Simulation summary

one Sb atom on free-standing graphene with a divacancy whose 4 rim atoms are replaced by N and O in turn
functional: r²SCAN+rVV10
remark: this method missed its lab check
binding energy (at its deepest site, against the free atom, positive if bound): 1.05 eV
energy relative to the free atom (at the transition state for passing through): 1.31 eV
energy relative to bulk Sb (at its deepest site): 1.74 eV
energy relative to bulk Sb (at the transition state for passing through): 4.10 eV
energy relative to an adatom on the pristine sheet (at its deepest site): -0.88 eV
energy relative to an adatom on the pristine sheet (at the transition state for passing through): 1.48 eV

O vacancy whose neighbors include 2 N in place of 2 O, near the interface of a-Al2O3 on a-InGa3Zn2O8, distance from interface 1 into the amorphous Al2O3: 0.7 Å
functional: HSE06
remark: one site in one model; this method missed its lab check
isotropic N-14 hyperfine coupling of the atom with the most spin (charge state +4): 13.8 MHz

CH3OH adsorbed on the Mo(110) surface precovered with 10.7 × 10^14 F atoms/cm², slab area 1.12 × 10⁻¹⁴ cm² per cell
functional: rev-vdW-DF2
remark: the layer rearranges into a lower form than its reference
shortest bond from adsorbate O to surface Mo: 2.31 Å
longest C-H bond length within the adsorbate: 1.10 Å
C-O bond length within the adsorbate: 1.47 Å
O-H bond length within the adsorbate: 1.00 Å

amorphous InGaZnO_x (In/Ga/Zn molar ratio 2/1/3), O atom (bonded to 3 In and 1 Zn at 1.94 to 2.47 Å), quenched sample no. 2, free of defects
functional: r²SCAN with semicore states
remark: such values missed their lab check; a learned potential made the glass
quadrupole coupling C_Q of ¹⁷O: 2.94 MHz

the gas-phase dissociative electron attachment e⁻ + Ti(NEtMe) → Ti⁻ + NEtMe
functional: CCSD(T)//ωB97X-D3(BJ)
remark: not checked against measurements; a ground state's spin is unsure
thermochemical threshold energy at 0 K: 2.93 eV

amorphous InGaZnO4, O atom (of those within 4 Å) whose 1s level changes most at interstitial H (charge -1)
functional: r²SCAN ΔSCF
remark: not checked against measurements; a learned potential made the glass; some sites aren't minima in HSE06; some sites include a lasting rearrangement of the glass; most sites probably have a lower form
scatter (1σ) of the core-level O 1s binding-energy shift (over 63 sites): 0.45 eV

elementary step cyclo[CH2CH2CH2CH2CH2CH2CH2CH2]* → cyclo[CH2CH2CH2CH2CH2CH2CH2CH]* + H* on the Cu(111) surface
functional: rev-vdW-DF2
remark: this method missed its lab check
activation barrier from the adsorbed reactant: 1.52 eV
energy of the transition state relative to the gas-phase reactant: 0.90 eV

L12 scandium trialuminide (Pm-3m, No. 221), Mo_Al
functional: RPBE
remark: not checked against measurements
lowest principal value of the elastic dipole (positive if it expands the crystal): -0.1 eV
middle principal value of the elastic dipole (positive if it expands the crystal): -0.1 eV
highest principal value of the elastic dipole (positive if it expands the crystal): 3.9 eV

first-order saddle point along the gas-phase silylation pathway from InF3 + Si2H6 to In(SiH3)F2 + SiH3F, reaction path with 2S+1 = 1
functional: ωB97X-D3(BJ)
In-F distance (breaking bond): 2.10 Å
In-F Mayer bond order (breaking bond): 0.38
Si-Si distance (breaking bond): 2.44 Å
Si-Si Mayer bond order (breaking bond): 0.78
In-Si distance (forming bond): 2.63 Å
In-Si Mayer bond order (forming bond): 0.40

H-terminated Si(111) except at the reaction site, reaction SiH2Cl2(g) → SiH2Cl* + Cl* (dissociative adsorption) at two neighbouring top atoms (bare Si and bare Si), slab model with a 1.15 nm² lateral cell
functional: HSE06-D3(BJ)//r²SCAN+rVV10
remark: not checked against measurements
adsorption energy before reaction (negative if bound): -0.49 eV
reaction energy (from the separated reactants to the product): -2.75 eV

SiCl2OCH(CH3)2* → SiClOCH(CH3)2* + Cl* on C49 TiSi2(021) (Si-terminated, a < c < b setting)
functional: r²SCAN+rVV10//rev-vdW-DF2
remark: the same calculation in rev-vdW-DF2 missed its lab check; the barrier may be too low, as DFT didn't follow the whole path
activation barrier from the adsorbed reactant: 0.49 eV

amorphous Al2O3 with 7.2 OH per nm², Si atom (bonded to O and 3 C) of intact adsorbed SiMe3(OMe), coverage 0.90 per nm²
functional: PBEsol ΔSCF on r²SCAN+rVV10 geometries
remark: its lab check passed, but had no case like this; one small patch, and a learned potential made the glass; the surface is metastable, as it has a lower form
core-level Si 2p3/2 binding energy (from the vacuum level of the adsorbate-free surface, calibrated to one measured line): 106.71 eV

H interstitial in 2:1:1 (In:Ga:Zn) amorphous In-Ga-Zn oxide, model 3 (171 atoms/cell), Fermi level at EC, reservoir ½H2
functional: HSE06
remark: a learned potential made the glass; the activation energy is too high, to judge by measurements
lowest formation energy plus long-range migration barrier (charge +1): 0.17 eV

reaction NiCp(NO)* → Ni(NO)* + (Cp)* on Ni/Si-terminated NiSi(111)
functional: r²SCAN+rVV10//rev-vdW-DF2
remark: the same calculation in rev-vdW-DF2 missed its lab check; DFT didn't follow the whole path
activation barrier from the adsorbed reactant: 1.25 eV
energy of the transition state relative to the gas-phase reactant: -2.02 eV

ordered Hf0.5Zr0.5O2 (Pc, No. 7), Cr_Hf, ordered phase of the alloy, minimum-energy defect configuration at each q
functional: HSE06
remark: the supercell may bias an open shell's anisotropy; not checked against measurements
slope of the formation energy with tensile biaxial strain in the (001) plane (charge -2, Fermi level at the valence band top): -8 meV/%
slope of the formation energy with tensile strain under uniaxial stress along [100] (charge -2, Fermi level at the valence band top): 27 meV/%

isolated Kr⁰–Au⁰ atom pair, lowest state identified, spin-unrestricted SCF
functional: scalar-relativistic r²SCAN
net number of unpaired spins (2.4 Å apart): 1
net number of unpaired spins (2.6 Å apart): 1
net number of unpaired spins (2.8 Å apart): 1
net number of unpaired spins (3 Å apart): 1